First-principles data

At the GGA-PBE level, SrNbO3 (I4/mcm) shows a ρ of 5.686 g/cm³, an avg. NN distance rNN of 2.174 Å, a unit cell dimension a of 5.726 Å, a c of 8.141 Å and an average nearest-neighbor distance at the 6-coordinate Nb site of 2.035 Å.
According to GGA-PBEsol, tetragonal Ag₂PbGeSe₄ (I-4, No. 82) has a ρ of 6.035 g/cm³, an avg. NN distance rNN of 2.519 Å, a unit cell dimension a of 5.979 Å, a c of 12.49 Å and an average nearest-neighbor distance at the 4-coordinate Ag site of 2.627 Å.